Formula & Symmetry & Case & Theory & Remark & Result \\
\hline
4H-SiC & P63mc & Sc on Si's site, 4H polytype, charge 0, spin 1/2, on the quasi-cubic site of Si, about Cs symmetry, nucleus: Si with 4 C at 1.86 to 1.89 Å, 4.5 Å from the atom with the most spin, mean of 2 alike & HSE06 & rough, as it's sensitive to the k-mesh; the isotropic part lacks core polarization & Fermi-contact hyperfine coupling a for silicon-29 0.86 MHz; A_dip(²⁹Si) (A∥ = A_iso + 2A_dip) -2.50 MHz \\
Al₃O₃N glass & - & reaction Al-O + H2 → Al-H + H-O of one molecule with one Al-O bond, at one 1.79 Å bond picked as typical, with the attacked Al bonded to 2 O and 2 N, and the leaving O to 3 Al at angles of 119° and 139° to the bond, before the molecule comes & r2SCAN+rVV10 & a learned potential made the glass & net Bader charge of the aluminum atom under attack 2.44 e; Bader effective charge of the departing O atom -1.68 e \\
H diffusion along the coherent interface of Rh(111) with Ru(0001) & - & matched at 1:1 surface cells, rotated by 0°, Ru strained by -0.6% and -0.6% & PBEsol & the same calculation in r2SCAN missed its lab check; an idealized interface & activation energy for diffusion along [1̄01] (including any defect formation energy) 0.46 eV; activation energy for diffusion along [12̄1] (including any defect formation energy) 0.46 eV; minimum activation energy over directions, referenced to bulk diffusion -0.03 eV; Qgb − Qv + E_seg (minimum over directions, E_seg < 0 for segregation) -0.06 eV \\
a-In–Ga–Zn–O with cation ratio In:Ga:Zn = 1:3:6 & - & 14 O atoms (those within 4 Å of the defect) at an O vacancy (charge 0; the missing O was bonded to 1 Ga and 3 Zn; nearest metals Zn at 1.5 Å, Ga at 2.2 Å, Zn at 2.4 Å, Zn at 2.6 Å and Ga at 3.1 Å) & r2SCAN & not checked against measurements; a learned potential made the glass; it may ionize in a larger cell & average defect-induced change in the initial-state O 1s binding energy of the same atoms 0.00 eV \\